V_Ga in the near-interface region of an amorphous Al₂O₃/amorphous InGaZnO₄ heterostructure, 0.4 Å into the a-InGaZnO₄ from interface 1 by DFT (r2SCAN) (remark: one site in one model; one charge is only metastable; the glass itself may hold the carrier; includes a wider rearrangement of the stack; the same calculation in HSE06 missed its lab check) -> (+2/+1) charge transition level above the a-InGaZnO₄ VBM -0.39 eV